crystal & space group & case & method & remark & result \\
\hline
CoCu3 & C2/m & - & PBE & - & density of states within about 0.2 eV of the Fermi energy 0.803 states/eV per atom; average electron speed at the Fermi level 3.061 10⁵ m/s; degree of spin polarisation around E_F -55.33 %; highest spin magnetic moment among all atomic sites 1.428 μB \\
D03 Cu3Al & Fm-3m & at 12 GPa & PBEsol & - & density of states within about 0.2 eV of the Fermi energy 0.257 states/eV per atom; average electron speed at the Fermi level 11.86 10⁵ m/s \\
WNbS4 & P-6m2 & on the lattice of WVS4 & LDA & - & density of states within about 0.2 eV of the Fermi energy 0.404 states/eV per atom \\
WC & P63mc & - & LDA & - & density of states within about 0.2 eV of the Fermi energy 0.240 states/eV per atom; average electron speed at the Fermi level 3.691 10⁵ m/s \\
rock-salt HfN & Fm-3m & - & TPSS & - & density of states within about 0.2 eV of the Fermi energy 0.299 states/eV per atom; average electron speed at the Fermi level 11.05 10⁵ m/s \\
Ca2FeI6 & Fm-3m & - & LDA & doubtful & density of states within about 0.2 eV of the Fermi energy 0.152 states/eV per atom \\
AuAg2In3 & Amm2 & - & LDA & - & density of states within about 0.2 eV of the Fermi energy 0.294 states/eV per atom \\
Sc3BBi & Pm-3m & - & r2SCAN+rVV10 & - & density of states within about 0.2 eV of the Fermi energy 0.515 states/eV per atom \\
NiZnGa4 & C2/m & -1.5% biaxial strain in the (001) plane & LDA & - & density of states within about 0.2 eV of the Fermi energy 0.318 states/eV per atom \\
WSiC2 & P63mc & - & PBEsol & - & density of states within about 0.2 eV of the Fermi energy 0.458 states/eV per atom \\
ScAlTe2H2 & Pmm2 & at 12 GPa & r2SCAN & - & density of states within about 0.2 eV of the Fermi energy 0.160 states/eV per atom \\
body-centered cubic Ti & - & - & r2SCAN & - & density of states within about 0.2 eV of the Fermi energy 2.210 states/eV per atom; average electron speed at the Fermi level 2.961 10⁵ m/s \\
CuZn & P4/mmm & - & PBE+D3(BJ) & - & density of states within about 0.2 eV of the Fermi energy 0.250 states/eV per atom; average electron speed at the Fermi level 13.32 10⁵ m/s \\
Ag2CoAl & P4/mmm & - & PBEsol & doubtful & density of states within about 0.2 eV of the Fermi energy 0.582 states/eV per atom \\
Ta2W3CN4 & P-6m2 & - & PBE & - & density of states within about 0.2 eV of the Fermi energy 0.398 states/eV per atom \\
TiTaSiGe & Pmmm & +1% uniaxial strain along [100] & AM05 & - & density of states within about 0.2 eV of the Fermi energy 0.493 states/eV per atom \\
NbWS3Se & P3m1 & +2.4% biaxial strain in the (0001) plane & rev-vdW-DF2 & doubtful: the average over energy may be far from the value at the Fermi level itself, and can even change the other way & density of states within about 0.2 eV of the Fermi energy 0.475 states/eV per atom \\
AgCu2Al & P-6m2 & - & r2SCAN & doubtful & density of states within about 0.2 eV of the Fermi energy 0.195 states/eV per atom \\
Zr2TiVSi4 & Pmmm & - & WC & - & density of states within about 0.2 eV of the Fermi energy 0.551 states/eV per atom \\
WPtO4 & Cmmm & - & PW91 & - & density of states within about 0.2 eV of the Fermi energy 0.394 states/eV per atom \\
WZrS3Se & P3m1 & at 6 GPa & PW91 & - & density of states within about 0.2 eV of the Fermi energy 0.275 states/eV per atom \\
TaSiC2 & R3m & -2.4% uniaxial strain along [1-100], other dimensions held & r2SCAN & - & density of states within about 0.2 eV of the Fermi energy 0.374 states/eV per atom; average electron speed at the Fermi level 3.675 10⁵ m/s; strain energy 9.567 meV per atom; uniaxial normal stress (compression negative) -10.39 GPa \\
In3Al & P4/mmm & - & r2SCAN & - & density of states within about 0.2 eV of the Fermi energy 0.463 states/eV per atom; average electron speed at the Fermi level 10.14 10⁵ m/s \\
TaNb2C3 & Immm & - & PBE & - & density of states within about 0.2 eV of the Fermi energy 0.339 states/eV per atom \\